1. Cu2HgGeS2Te2 (Fmm2, #42): MACE-MPA-0 (machine-learned potential) ΔEf -0.19 eV/atom
2. BaCa3Sr4Cd8 (R3m): r²SCAN ΔEf -0.24 eV/atom
3. Zr3US4Se4 (Pm, #6): r²SCAN ΔEf -1.60 eV/atom
4. Sc3InS6 (scandium indium sulfide) (R3, #146): GGA-PBEsol ΔEf -1.59 eV/atom